Computed values

α-CsCl | r2SCAN meta-GGA | lattice parameter along the a axis: 4.149 angstrom [measured: a = 4.118 Å (CsCl type)]